Simulation summary

1. SnSSe, 2D form, both in-plane lattice constants changed by +2%: PBEsol (remark: doubtful) VBM depth below vacuum 6.52 eV
2. GeSb2Se2Te2, sheet, +2.4% biaxial strain in its plane: LDA (remark: doubtful) VBM depth below vacuum 6.06 eV